Computed values

crystal  symmetry  case  method  remark  result
WN (tungsten mononitride)  P63mc  +3% shear strain between [0001] and [1-100]  DFT (PBE)  -  density of states within about 0.2 eV of the Fermi level 0.690 states/eV per atom; mean Fermi velocity 3.789 10⁵ m/s
BaPd2PAs  P4mm  -  DFT (PBEsol)  -  volume 20.8 Å³ per atom
ScB2As3  P-3m1  -  PBE+D3(BJ)  -  density 5.143 g/cm³; mean distance to the nearest neighbour 2.206 Å; lattice constant a 3.357 Å; lattice constant c 19.28 Å; mean distance from the Sc site to its first shell of neighbours 2.634 Å
CrFeGa2  P4/mmm  +1.6% uniaxial strain along [110]  DFT (PBE)  -  density of states within about 0.4 eV of the Fermi level 0.732 states/eV per atom; largest spin moment on one atom 2.752 μB; energy relative to the unstrained cell 1.715 meV/atom; uniaxial stress, positive in tension 2.809 GPa
NiCoB  Fmmm  -  DFT-LDA  -  magnetic moment 0.16 μB per atom
PtMoSeTe3  P3m1  -  rev-vdW-DF2  -  theoretical band gap 0.00 eV
ordered CdSn2S1.5Se1.5  P2/m  +2% biaxial strain in the (100) plane  DFT (PBEsol)  -  volume 24.3 Å³ per atom
Zn2Cd4SeTe5  Pmm2  +2.4% biaxial strain in the (010) plane  DFT (r2SCAN)  -  volume 32.8 Å³ per atom
Cd6SeTe5  Cm  -  DFT (PBEsol)  -  hole mass (harmonic mean over directions) 0.133 m_e; shear modulus (Hill average) 14.23 GPa; Young's modulus (Hill average) 38.45 GPa; Poisson's ratio (Hill average) 0.351; longitudinal speed of sound in a polycrystal 3.269 km/s
Mg2TlGa  F-43m  -  DFT (PBEsol)  -  theoretical band gap 0.00 eV
MoS2 (molybdenum disulfide)  -  freestanding sheet  DFT (PBEsol)  -  electron affinity 4.12 eV
Li2TaNbO6  C2  -  SevenNet-l3i5 (machine-learned potential)  without LO-TO splitting  highest zone-center phonon 736 cm⁻¹
ordered Sc0.375Ga0.25Al0.375N  Pm  -  DFT (r2SCAN)  -  mean distance from the Sc site to its 4 nearest neighbours 2.079 Å
SbOBr (antimony oxybromide)  -  freestanding sheet  DFT-LDA  -  mean in-plane Young's modulus of the sheet 99.52 N/m
Y3Sc2AlN6  P3m1  +1.2% uniaxial strain along [11-20]  PET-OMat-S (machine-learned potential)  -  volume 12.7 Å³ per atom
ordered ZnTe0.25Se0.75  P-43m  -  PBEsol+D3(BJ)  -  lowest optical phonon at the zone centre (negative if imaginary) 59.01 cm⁻¹